DFT results

When substitutional Rh on one Si site 1.9 Å below the Si-terminated TaSi$_{2}$(10$\bar{1}$2) surface is calculated with rev-vdW-DF2, the Rh height above the topmost atoms of the clean surface is -1.87 Å, the Rh offset from the lattice site is 0.09 Å, the nearest Rh–Si separation is 2.50 Å, the nearest Rh–Ta separation is 2.63 Å, the q$_{Bader}$(Rh) is -0.95 e and the maximum host-atom displacement is 0.14 Å.